DFT results

crystal & symmetry & system & functional & remark & result \\
\hline
interface model of monoclinic HfO$_2$(001) on a-SiO$_2$ & - & O atom (bonded to 1 H at 0.97 Å and 2 Hf at 2.00 to 2.30 Å; bonded to the added H; 0.2 Å into the monoclinic HfO2 from the interface) at interstitial H (charge +1; 0.5 Å into the amorphous SiO2 from the interface) in a stack & r²SCAN ΔSCF on HSE06 geometries & atoms' shifts narrowly missed their lab check; one small model of the interface & O 1s core-level shift (CLS) referenced to the mean binding energy within the m-HfO$_2$ in the absence of the defect 2.16 eV \\
the reaction Al(hfac)(CH3)2* → Al(hfac)(CH3)* + CH3* on Rh(111) & - & hfac: hexafluoroacetylacetonate & RPBE//rev-vdW-DF2 & a bond is so stretched that an adsorbate may be little more than its pieces; the reactant is unbound in this method, so this means little & activation energy (E$_a$) relative to the adsorbed reactant state 0.06 eV \\
Hf1 N1 & Fm-3m & unsupported 1.75-nm-thick nanosheet with (110) faces, made, number of atomic layers N = 11 & RPBE on rescaled r²SCAN geometries & - & DOS at E$_F$ 0.357 states/(eV atom) \\
aqueous-phase hydrolysis of the Ga-P linkage by water in the Ga(OH)$_2$(H$_2$O)-PH$_2$ cluster representing GaP & - & hydrolytic cleavage in neat water with 2 additional explicit waters & ωB97M-V/SMD//B3LYP-D4 & this method missed its lab check; includes the metal's uptake of water; the metal may hold too few waters & Gibbs energy of the reaction intermediate referenced to the infinitely separated reactants (bond still intact, nothing newly coordinated to the metal except water, 25 °C) 10.9 kJ/mol \\
an O vacancy with added N near the interface of amorphous Al2O3 on amorphous In3GaZn2O8 & - & 2.6 Å into the amorphous In3GaZn2O8 from interface 1 & hybrid DFT (HSE06) & one site in one model; shallow levels aren't counted; the defect moves or rebonds away from this site; includes a wider rearrangement of the stack; a more oxidized form may be more stable & stable charge state at the a-In$_3$GaZn$_2$O$_8$ VBM 5 e \\
Re on Mo's site in amorphous Mo2C & - & mean over sites & RPBE on r²SCAN geometries & not checked against measurements; a learned potential made the glass & E$_f$ of the substitutional defect relative to bulk Re and bulk Mo 0.23 eV \\
a-InGaZnO (In:Ga:Zn = 1:1:4) & - & O atom (neighbours Ga at 1.87 Å (which has 4 O), Zn at 1.94 Å (4 O), In at 2.13 Å (5 O); 2.86 Å from the defect) at an O vacancy (charge +2; the missing O was bonded to 1 In and 2 Zn; nearest metals Zn at 1.9 Å, Zn at 2.2 Å, Zn at 2.6 Å, In at 3.0 Å and In at 3.4 Å) & HSE06 on r²SCAN geometries & such values missed their lab check; a learned potential made the glass & oxygen-17 quadrupolar coupling C_Q 4.20 MHz; EFG asymmetry parameter η 0.20 \\
the reaction Ti(N(CH3)2)2Cl2* → Ti(CH3NCH2)(N(CH3)2)Cl2* + H* on Si-terminated C54-TiSi2(111) precovered with 8.8 Cl per nm² & - & 1.36 nm² cell & r²SCAN+rVV10//rev-vdW-DF2 & the same calculation in rev-vdW-DF2 missed its lab check on clean surfaces' barriers; the surface itself rearranges; the layer rearranges into a lower form than its reference; the barrier may be too high, as the path starts above the reactants' lowest state; counts from the reactant's rearranged layer; the top may be too high, as its layer is in a higher form than the reactant's; the search may have missed a lower arrangement of the layer; may include a further rebuilding of the surface & activation energy (E$_a$) relative to the adsorbed reactant state 1.75 eV \\
cubic Y2O3 & Ia-3 & Bi on Y's site, on the Y site with 6 O neighbours at a mean 2.28 Å, net spin 1 μB at charge +1 and 0 μB at charge 0 & DFT (r2SCAN) & one charge is never the lowest (negative U); this method missed its lab check & (0/+) defect level above the top of the valence band 1.01 eV; (0/+) defect level below the bottom of the conduction band 3.66 eV \\
amorphous Ga-Zn oxide (Ga:Zn = 2:1) & - & Zn atom (with a share of the trapped electrons; neighbours O at 1.95, 1.98 and 2.06 Å; nearest metal Ga at 2.31 Å; 2.45 Å from the defect) at interstitial H (charge -1; as a hydroxyl; nearest metals Zn at 2.2 Å, Zn at 2.5 Å, Ga at 2.5 Å, Ga at 2.7 Å and Ga at 2.7 Å) & LAK ΔSCF on r²SCAN geometries & not checked against measurements; a learned potential made the glass; the structure isn't a minimum in HSE06; metals trap two of the electrons; includes a lasting rearrangement of the glass; without the cell's charged background, about 0.2 eV higher per unit of positive charge & ΔE$_B$(Zn 2p) with respect to the pristine-film Zn average -0.43 eV \\
bulk MgO & Fm-3m & etch reaction MgO(s) + 2 HCl(g) + CH3CN(g) → MgCl2(CH3CN)(g) + H2O(g) & r²SCAN+rVV10 & - & ΔE$_{rxn}$ per atom removed (overall reaction) 0.37 eV \\
amorphous InGaZnO$_4$ quenched at 3 K/ps & - & O atom (bonded to 1 In, 1 Ga and 2 Zn; 3.24 Å from the defect) at an O vacancy (charge +2; the missing O was bonded to 2 In and 1 Ga; nearest metals Ga at 2.3 Å, In at 2.5 Å, Zn at 2.6 Å, In at 2.9 Å and Zn at 3.2 Å) & HSE06 on r²SCAN geometries & such values missed their lab check; a learned potential made the glass; includes a lasting rearrangement of the glass & oxygen-17 quadrupolar coupling C_Q -2.91 MHz \\